otherwise clean Si(001)-2×1, reaction SiHCl2* → SiHCl* + Cl* (decomposition of an adsorbed fragment; the group's Cl moves to a surface Si atom that is three or more bonds from its site, and its Si atom bonds to a surface Si atom that is two bonds from its site) at the two atoms of one dimer (Si-SiHCl2 and Si-H), 2.36 nm² cell by RPBE//r²SCAN+rVV10 (remark: not checked against measurements) → reaction energy for forming the product at the most favorable site found -0.70 eV